DFT results

crystal & space group & functional & result \\
\hline
ScZr$_{2}$Sn & P4/mmm & DFT (r2SCAN) & Néel temperature 56 K; molecular-field ordering temperature 61 K; Weiss constant θ 3.3 K; spin-wave bandwidth 90 meV \\
Rb$_{4}$Ni$_{3}$F$_{10}$ & I4/mmm & r2SCAN+U & Néel temperature 123 K; molecular-field ordering temperature 213 K; Weiss constant θ -222 K; spin-wave bandwidth 58 meV; highest magnon speed 21 km/s \\
MnGa$_{2}$MoO$_{6}$ & C2/c & r2SCAN+U & Néel temperature 18 K; molecular-field ordering temperature 64 K; Weiss constant θ -59 K; spin-wave bandwidth 7.2 meV; highest magnon speed 2.0 km/s; spin-wave velocity along the slowest direction 1.2 km/s \\
K2WOCl5 & I4mm & r2SCAN+U+rVV10 & Néel temperature 7.2 K; molecular-field ordering temperature 18 K; Weiss constant θ -18 K; spin-wave bandwidth 9.2 meV; highest magnon speed 6.8 km/s \\
SrCo(CO$_{3}$)$_{2}$ & P$\bar{1}$ & r2SCAN+U & Néel temperature 6.1 K; molecular-field ordering temperature 13 K; Weiss constant θ -13 K; spin-wave bandwidth 2.2 meV; highest magnon speed 1.5 km/s; spin-wave velocity along the slowest direction 0.13 km/s \\
MnFeSi2O6 & C2/c & r2SCAN+U & Néel temperature 25 K; molecular-field ordering temperature 62 K; Weiss constant θ -56 K; spin-wave bandwidth 8.0 meV; highest magnon speed 2.6 km/s; spin-wave velocity along the slowest direction 0.72 km/s \\
Ba$_{3}$CrTi$_{2}$O$_{9}$ & C2/m & r2SCAN+U & Néel temperature 24 K; molecular-field ordering temperature 41 K; Weiss constant θ -36 K; spin-wave bandwidth 11 meV; highest magnon speed 7.1 km/s; spin-wave velocity along the slowest direction 1.5 km/s \\
Zn$_{2}$Mn(AsO$_{4}$)$_{2}$ & P$\bar{1}$ & r2SCAN+U & Néel temperature 1.3 K; molecular-field ordering temperature 2.8 K; Weiss constant θ -2.5 K; spin-wave bandwidth 0.30 meV; highest magnon speed 0.21 km/s; spin-wave velocity along the slowest direction 0.03 km/s \\